[r2SCAN meta-GGA] amorphous Fe85B5Co5P5 alloy (remark: a learned potential made the glass; some cells are partly ordered; this method failed its lab check): vibrational thermal conductivity at 300 K = 0.96 W/(m K)
[r²SCAN with HSE06's shift] a-Si34Sn7Te59 (remark: a learned potential made the glass): refractive index at 1550 nm = 3.197
[r²SCAN+rVV10] amorphous 52.9ZnO–14.9In2O3–17.2SiO2–14.9MgO (mol%) (remark: a learned potential made the glass; this method failed its lab check; its conductivities tend to be low): Allen-Feldman thermal conductivity (100 K) = 0.428 W/(m K), Allen-Feldman thermal conductivity (150 K) = 0.559 W/(m K), Allen-Feldman thermal conductivity (200 K) = 0.646 W/(m K), Allen-Feldman thermal conductivity (250 K) = 0.705 W/(m K), Allen-Feldman thermal conductivity (400 K) = 0.795 W/(m K), Allen-Feldman thermal conductivity (500 K) = 0.823 W/(m K)
[r²SCAN+rVV10] a-C70H17Si13 (mass density 2.682 g cm⁻³) (remark: a learned potential made the glass): Young's modulus = 306.034 GPa, mean coordination = 3.610, mean bond length = 1.637 Å, formation energy = 0.423 eV/atom, pressure = 10.819 GPa
[r²SCAN+rVV10] amorphous Si66B27Ba7 oxynitride with 19% N (remark: a learned potential made the glass): electronic dielectric constant = 2.49, static dielectric constant = 5.46
[r²SCAN+rVV10] amorphous Sb34As23Se43 (remark: a learned potential made the glass; its conductivities tend to be high): Cahill-Pohl minimum thermal conductivity at 300 K = 0.29 W/(m K), Cahill-Pohl minimum thermal conductivity at high temperature = 0.29 W/(m K), longitudinal speed of sound = 2.38 km/s, transverse speed of sound = 1.29 km/s
[r²SCAN+rVV10] amorphous 41.8La2O3–58.2SiO2 (mol%) (remark: a learned potential made the glass): harmonic heat capacity (500 K) = 0.484 J/(g K), harmonic heat capacity (600 K) = 0.503 J/(g K)
[r²SCAN+rVV10] a-Ge32Te60Se8 (remark: a learned potential made the glass; this method failed its lab check; its conductivities tend to be low): Allen-Feldman thermal conductivity (600 K) = 0.134 W/(m K)
[r2SCAN meta-GGA] amorphous 78.7In2O3–14.8SiO2–6.5Ga2O3 (mol%) (remark: a learned potential made the glass): static dielectric constant = 14.935
[r²SCAN+rVV10] amorphous 36.1Al2O3–49GeO2–15SrO (mol%) (remark: a learned potential made the glass): harmonic heat capacity (500 K) = 0.731 J/(g K), harmonic heat capacity (600 K) = 0.765 J/(g K)
[r2SCAN meta-GGA] amorphous Fe48B34Co18 (remark: a learned potential made the glass): density = 7.291 g/cm³, mean coordination = 11.865, mean bond length = 2.373 Å, formation energy = -0.034 eV/atom
[r²SCAN+rVV10] a-Sb26Ge20S49Se5 (remark: a learned potential made the glass): mean Born charge (Ge) = 2.46 e, mean Born charge (S) = -1.90 e, mean Born charge (Sb) = 2.00 e, mean Born charge (Se) = -1.67 e
[HSE06 hybrid DFT] amorphous Si2N2O, interstitial O, mean over sites (remark: this method missed its lab check in oxides; a learned potential made the glass; only 3 of 6 sites gave a value): vertical level above valence band (charge +1 to 0) = 1.74 eV, vertical level below conduction band (charge +1 to 0) = 3.08 eV
[r²SCAN+rVV10] amorphous 88TiO2–12PbO (mol%) (remark: a learned potential made the glass): harmonic heat capacity (100 K) = 0.211 J/(g K), harmonic heat capacity (150 K) = 0.329 J/(g K), harmonic heat capacity (200 K) = 0.423 J/(g K), harmonic heat capacity (250 K) = 0.494 J/(g K), harmonic heat capacity (300 K) = 0.546 J/(g K), harmonic heat capacity (400 K) = 0.613 J/(g K)
[r²SCAN with HSE06's shift] a-Ge41As21Te22Se16 (remark: a learned potential made the glass; this method failed a lab check: Tauc gap, between like materials): calculated Tauc gap = 0.563 eV
[r²SCAN+rVV10] amorphous Sb20Ge16Se64 (remark: a learned potential made the glass; this method failed its lab check; its conductivities tend to be low): Allen-Feldman thermal conductivity at 300 K = 0.148 W/(m K), thermal diffusivity at 300 K = 0.115 mm²/s